First-principles data

| formula | symmetry | system | theory | formation energy [eV per atom] |
|---|---|---|---|---|
| CoPV | Pnma, No. 62 | - | r²SCAN+rVV10 | -0.9 |
| Tl3DySe3 | P21/m | - | DFT (r2SCAN) | -1.1 |
| CN2Zr6 | C2/m, No. 12 | - | DFT (r2SCAN) | -1.1 |
| O4PbZr | P21212, No. 18 | - | DFT (r2SCAN) | -2.3 |
| AgZnInSe3 | Cm | - | r²SCANh | -0.7 |
| In2O5Pb | Cmcm, No. 63 | - | hybrid DFT (HSE06) | -1.3 |
| CuLa3Si2 | Pnma, No. 62 | NSP calculation | r²SCAN+rVV10 | -0.6 |
| Mo3Na2O16Te3 | C2, No. 5 | - | HSE06+D3 | -1.6 |